First-principles data

formula; space group; case; method; substitutional energy [eV]
SnLi₂GeS₄; Cm; silicon substitutional on germanium, 1 of 4 replaced; r2SCAN+rVV10; -1.08
Al₃ZnAu₄Sr₂; C222; silver substitutional on gold (site 1 of 3), 1 of 12 replaced; PBEsol; 0.75